crystal, space group, theory, nearest neighbours (Ce–O) [Å], nearest neighbours (La–O) [Å], nearest neighbours (La–Cl) [Å], nearest neighbours (Ce–Cl) [Å]
La3CeO4Cl4, #25, r2SCAN+U, 2.36, 2.39, 3.17, 3.18